amorphous HfO$_{2}$ surface bearing 6.7 OH groups per nm², reaction O-H* + Ru(tmm)(CO)3 → O-Ru(CO)3(tmm·H)* (Ru(tmm)(CO)3 = tricarbonyl(trimethylenemethane)ruthenium) at a full inhibitor layer of trimethoxy(propyl)silane (bound by Si(nPr)(OMe)3 + H* → SiC5H13O2* + CH4O; 2.5 per nm²), less one molecule per cell,, 1.19 nm² cell / rev-vdW-DF2//r2SCAN+rVV10 (remark: not checked against measurements; one patch of a glass that a learned potential made; other bonds change too) / reaction energy (from the separated reactants to the adsorbed products): -0.69 eV
gas-phase dissociative electron attachment e⁻ + PO(OMe)2 → P(OMe)2 + O⁻ / CCSD(T)//ωB97X-D3(BJ) (remark: not checked against measurements) / thermochemical threshold energy at 0 K: 3.98 eV